First-principles data

r2SCAN+U predicts that monoclinic Ba5Co5O13F (Cc, No. 9) has a conduction-band effective mass of 7.30 m₀.
r2SCAN meta-GGA predicts that PbBiF7 (P21) has a conduction-band effective mass of 1.00 m₀.
r2SCAN+rVV10 gives triclinic C9H9Cl3 (P-1, No. 2) a conduction-band effective mass of 2.60 m₀.
r2SCAN+rVV10 gives Rb2S (Pnma) a conduction-band effective mass of 0.32 m₀.
r2SCAN+U+rVV10 gives monoclinic HgFeCl2 (C2/m, No. 12) a conduction-band effective mass of 2.10 m₀.
r2SCAN+rVV10 predicts that Cs2Cd3Br8 (C2/m) has a conduction-band effective mass of 0.41 m₀.
r2SCAN+rVV10 predicts that orthorhombic RbCuS (Pnma, No. 62) has a conduction-band effective mass of 0.56 m₀.
r2SCAN+rVV10 predicts that tetragonal Mg(BC4N4)2·2H2O (I-42d, No. 122) has a conduction-band effective mass of 6.60 m₀.
r2SCAN+rVV10 predicts that monoclinic K3TiS3 (C2/m, No. 12) has a conduction-band effective mass of 1.50 m₀.
r2SCAN+U gives monoclinic NaNdFeWO6 (P21, No. 4) a conduction-band effective mass of 12.00 m₀.
r2SCAN+U predicts that CdMn(CO3)2 (R-3) has a conduction-band effective mass of 0.80 m₀.
r2SCAN+U gives triclinic BaCoRhO6 (P1, No. 1) a conduction-band effective mass of 6.20 m₀.